Computed values

PBE0-D3(BJ)//ωB97X-D3(BJ) predicts that the gas-phase dissociative electron attachment e⁻ + TiCp(NH2)3 → TiCp(NH2)2⁻ + NH2 (remark: not checked against measurements) has a thermochemical onset at 0 K of 3.08 eV.

B2GP-PLYP-D3(BJ)//ωB97X-D3(BJ) gives the gas-phase dissociative ionization e⁻ + InMe2(NH3) → InMe2 + NH3⁺ + 2 e⁻ (remark: not checked against measurements) a thermochemical onset at 0 K of 10.53 eV.

PBE0-D3(BJ)//ωB97X-D3(BJ) predicts that the gas-phase ion-pair formation e⁻ + ZnCl2(NH3) → ZnCl2⁻ + NH3⁺ + e⁻ (remark: not checked against measurements) has a thermochemical onset at 0 K of 9.74 eV.

ωB97M-V//ωB97X-D3(BJ) gives the F⁻ + NbF4(NH3)⁺ ion-pair channel of gas-phase NbF5(NH3) under electron impact (remark: not checked against measurements) a thermochemical onset at 0 K of 9.27 eV.

ωB97M-V//ωB97X-D3(BJ) predicts that the gas-phase dissociative ionization e⁻ + HfI(NMe2) → Hf(NMe2)⁺ + I + 2 e⁻ (remark: not checked against measurements) has a thermochemical onset at 0 K of 9.47 eV.

B2GP-PLYP-D3(BJ)//ωB97X-D3(BJ) gives the gas-phase dissociative ionization e⁻ + RhO(OH) → Rh(OH) + O⁺ + 2 e⁻ (remark: not checked against measurements) a thermochemical onset at 0 K of 18.01 eV.

r2SCAN-D4//ωB97X-D3(BJ) gives the reaction C2H3Cl(g) + e⁻ → CHClCH⁺(g, rearranged) + H⁻(g) + e⁻ (parent molecule: chloroethylene) (remark: not checked against measurements) a thermochemical onset at 0 K of 11.89 eV.

PBE0-D3(BJ)//ωB97X-D3(BJ) predicts that the gas-phase dissociative electron attachment e⁻ + CHBr → CBr + H⁻ (remark: not checked against measurements; a ground state's spin is unsure) has a thermochemical onset at 0 K of 2.71 eV.

B2GP-PLYP-D3(BJ)//ωB97X-D3(BJ) predicts that the gas-phase dissociative ionization e⁻ + SiH2(OSiMe3) → SiH2 + OSiMe3⁺ (rearranged) + 2 e⁻ (remark: not checked against measurements) has a thermochemical onset at 0 K of 10.54 eV.

r2SCAN-D4//ωB97X-D3(BJ) gives the Cl⁻ + SiHClI⁺ ion-pair channel of gas-phase SiHCl2I under electron impact (remark: not checked against measurements) a thermochemical onset at 0 K of 8.58 eV.

r2SCAN-D4//ωB97X-D3(BJ) gives the gas-phase dissociative ionization e⁻ + Zr(MeCp)2Me(OMe) → Zr(MeCp)2(OMe) + CH3⁺ + 2 e⁻ (remark: not checked against measurements) a thermochemical onset at 0 K of 12.46 eV.

B2GP-PLYP-D3(BJ)//ωB97X-D3(BJ) gives dissociative electron attachment to gas-phase CCl3Br yielding Br⁻ and CCl3 (remark: not checked against measurements) a thermochemical onset at 0 K of -1.05 eV.

r2SCAN-D4//ωB97X-D3(BJ) predicts that the gas-phase dissociative ionization e⁻ + Mo(CO)5(PMe3) → Mo(CO)5 + PMe3⁺ + 2 e⁻ (remark: not checked against measurements) has a thermochemical onset at 0 K of 9.49 eV.

CCSD(T)//ωB97X-D3(BJ) gives the gas-phase dissociative ionization e⁻ + AlHBr → AlH + Br⁺ + 2 e⁻ (remark: not checked against measurements) a thermochemical onset at 0 K of 14.58 eV.

B2GP-PLYP-D3(BJ)//ωB97X-D3(BJ) predicts that the gas-phase DEA pathway from GeF(NH2) to the fragment anion NH2⁻ and its neutral counterpart GeF (remark: not checked against measurements) has a thermochemical onset at 0 K of 3.23 eV.

PBE0-D3(BJ)//ωB97X-D3(BJ) gives the EI fragmentation ZrF2(OH) + e⁻ → [OH]⁺ + ZrF2 + 2e⁻ (gas phase) (remark: not checked against measurements; a ground state's spin is unsure) a thermochemical onset at 0 K of 18.55 eV.

r2SCAN-D4//ωB97X-D3(BJ) predicts that the gas-phase dissociative ionization e⁻ + SnH3(OSiMe3) → SnH2(OSiMe3)⁺ (rearranged) + H + 2 e⁻ (remark: not checked against measurements) has a thermochemical onset at 0 K of 9.52 eV.

PBE0-D3(BJ)//ωB97X-D3(BJ) gives the gas-phase dissociative ionization e⁻ + COBr → CBr + O⁺ + 2 e⁻ (remark: not checked against measurements) a thermochemical onset at 0 K of 21.40 eV.

PBE0-D3(BJ)//ωB97X-D3(BJ) gives the gas-phase negative-ion formation process BiS + e⁻ → S⁻ + Bi (remark: not checked against measurements) a thermochemical onset at 0 K of 1.30 eV.

r2SCAN-D4//ωB97X-D3(BJ) gives dissociative ionization of gaseous TaO2 into TaO + O⁺ + 2 e⁻ by electron impact (remark: not checked against measurements) a thermochemical onset at 0 K of 20.80 eV.

r2SCAN-D4//ωB97X-D3(BJ) gives dissociative electron attachment to gas-phase C2H5F yielding F⁻ and C2H5 (parent molecule: fluoroethane) (remark: not checked against measurements) a thermochemical onset at 0 K of 1.34 eV.

ωB97M-V//ωB97X-D3(BJ) predicts that the gas-phase DEA pathway from SiCl3(NH2) to the fragment anion NH2⁻ and its neutral counterpart SiCl3 (remark: not checked against measurements) has a thermochemical onset at 0 K of 4.07 eV.

r2SCAN-D4//ωB97X-D3(BJ) gives the gas-phase DI channel e⁻ + InFI2 → 2e⁻ + InFI⁺ + I (remark: not checked against measurements) a thermochemical onset at 0 K of 10.65 eV.

B2GP-PLYP-D3(BJ)//ωB97X-D3(BJ) gives dissociative electron attachment to gas-phase TeH(NCO) yielding H⁻ and Te(NCO) (remark: not checked against measurements) a thermochemical onset at 0 K of 1.97 eV.